RhZn2 in Cmcm, no. 63 by DFT-PBE -> ρ_calc 9.28 g/cm³, decomposition energy ΔE_d (compound minus competing phases) -36 meV/atom, cohesive energy per atom 3.02 eV per atom, total DOS at the Fermi energy 0.23 per eV per atom
LiScSi2O6 clinopyroxene in C2/c, no. 15 by DFT-r2SCAN -> ρ_calc 3.07 g/cm³, decomposition energy ΔE_d (compound minus competing phases) -5 meV/atom, cohesive energy per atom 6.37 eV per atom
scheelite-type NaTcO4 in I4_1/a, no. 88 by DFT-r2SCAN -> ρ_calc 3.74 g/cm³, cohesive energy per atom 4.89 eV per atom
Ba2CoWO6 in Fm-3m by DFT-PBE -> ρ_calc 7.52 g/cm³, decomposition energy ΔE_d (compound minus competing phases) 42 meV/atom, cohesive energy per atom 5.89 eV per atom
HfTi4P5 in R-3m, no. 166 by DFT-r2SCAN -> ρ_calc 5.45 g/cm³, decomposition energy ΔE_d (compound minus competing phases) 34 meV/atom, cohesive energy per atom 5.51 eV per atom, total DOS at the Fermi energy 0.62 per eV per atom
NiRhF7 in Imma, no. 74 by r²SCAN+U -> ρ_calc 3.94 g/cm³, decomposition energy ΔE_d (compound minus competing phases) 4 meV/atom, total DOS at the Fermi energy 0.05 per eV per atom
Cr2SiO4 in Fddd, no. 70 by r²SCAN+U -> ρ_calc 4.23 g/cm³, decomposition energy ΔE_d (compound minus competing phases) 90 meV/atom
Na2C2O4 in P2_1/c, no. 14 by DFT-r2SCAN -> ρ_calc 2.39 g/cm³, decomposition energy ΔE_d (compound minus competing phases) 18 meV/atom, cohesive energy per atom 5.24 eV per atom